Within r²SCAN, Co substituting for Ni at the Σ5 (210)[001] symmetric tilt grain boundary in fluorite NiSi₂ (solute on the roomiest Ni site, 1.30 nm² of boundary per solute atom) (remark: not checked against measurements) is found to have a segregation energy relative to a substitutional site in bulk NiSi₂ (negative = favorable segregation) of 0.46 eV.
Ni substituting for Si at the coincidence interface of Si-terminated NiSi2(111) with N-terminated TiN(111) (substituting on the most open Si site, one antisite atom per 0.88 nm², matched at 7:12 surface cells, rotated by 10.9°, TiN strained by -2.8% and -2.8%) was studied in r²SCAN (remark: not checked against measurements; an idealized interface, with no sites tried inside the TiN), where its segregation energy relative to a substitutional site in bulk NiSi₂ (negative = favorable segregation) equals 1.52 eV.
Within r²SCAN, Mn substituting for Ni at the coincidence interface of Si-terminated NiSi2(111) with O-terminated α-quartz SiO2(0001) (solute at an Ni site, 1.3 Å from the interface plane, 0.88 nm² of interface per solute atom, matching 7:4 surface unit cells, rotated 19.1°, SiO₂ at 2.4% and 2.4% strain) (remark: not checked against measurements; an idealized interface, with no sites tried inside the SiO2; the partner has distorted) is found to have a segregation energy relative to a substitutional site in bulk NiSi₂ (negative = favorable segregation) of 0.62 eV.